Computed values

zirconium rhenium oxide (ZrReO4) in I4_1md was studied in r2SCAN, where its largest site-resolved magnetic moment equals 1.34 μB, its magnetization equals 0.00 T and its magnetic energy difference ΔE = E_other − E_FM (lowest-energy other order) equals -154 meV per magnetic atom.

cobalt aluminum selenide (CoAl2Se4) in P2_1/m was studied in r2SCAN+rVV10, where its largest site-resolved magnetic moment equals 2.25 μB and its magnetic energy difference ΔE = E_other − E_FM (lowest-energy other order) equals -111 meV per magnetic atom.

lanthanum niobium oxide (La2Nb2O7) in Fd-3m was studied in r2SCAN (remark: the magnetic order is undecided), where its largest site-resolved magnetic moment equals 0.47 μB, its magnetization equals 0.00 T, its abs(P(E_F)) equals 0.00 % and its magnetic energy difference ΔE = E_other − E_FM (lowest-energy other order) equals -3 meV per magnetic atom.

Within r2SCAN, chromium tantalum nitride (CrTa3N6) in P-1 is found to have a largest site-resolved magnetic moment of 2.26 μB, a magnetization of 0.00 T and a magnetic energy difference ΔE = E_other − E_FM (lowest-energy other order) of -171.9 meV per magnetic atom.

MnFeSe2I in R3m was studied in r2SCAN+rVV10, where its largest site-resolved magnetic moment equals 4.25 μB, its magnetization equals 0.00 T and its magnetic energy difference ΔE = E_other − E_FM (lowest-energy other order) equals -258 meV per magnetic atom.

MnSi2O5 in C2/c was studied in r2SCAN+U, where its largest site-resolved magnetic moment equals 4.19 μB, its magnetization equals 0.00 T and its magnetic energy difference ΔE = E_other − E_FM (lowest-energy other order) equals -3 meV per magnetic atom.

Within r2SCAN, ZrFeCo4Al2 intermetallic in I4_1/amd is found to have a largest site-resolved magnetic moment of 2.98 μB, a magnetization of 0.69 T, an abs(P(E_F)) of 99 % and a magnetic energy difference ΔE = E_other − E_FM (lowest-energy other order) of 58 meV per magnetic atom.

B2 CoAl in Pm-3m was studied in r2SCAN, where its largest site-resolved magnetic moment equals 0.59 μB, its magnetization equals 0.00 T, its abs(P(E_F)) equals 0.00 % and its magnetic energy difference ΔE = E_other − E_FM (lowest-energy other order) equals -21 meV per magnetic atom.

Cu2FeF6 in P21/c was studied in HSE06, where its largest site-resolved magnetic moment equals 3.45 μB, its magnetization equals 0.00 T and its magnetic energy difference ΔE = E_other − E_FM (lowest-energy other order) equals -17 meV per magnetic atom.

Within r2SCAN+rVV10, Ni2Zr(CN2)N2 in C2/m (remark: the magnetic order is undecided) is found to have a largest site-resolved magnetic moment of 1.22 μB and a magnetization of 0.00 T.

yttrium chromium sulfide (Y2Cr2S5) in P2/c was studied in r2SCAN+rVV10, where its largest site-resolved magnetic moment equals 3.36 μB, its magnetization equals 0.00 T and its magnetic energy difference ΔE = E_other − E_FM (lowest-energy other order) equals -35 meV per magnetic atom.

Within r2SCAN, CrCoIrPdPtZn3 in P4/nmm is found to have a largest site-resolved magnetic moment of 2.36 μB, a magnetization of 0.00 T, an abs(P(E_F)) of 0.00 % and a magnetic energy difference ΔE = E_other − E_FM (lowest-energy other order) of -31 meV per magnetic atom.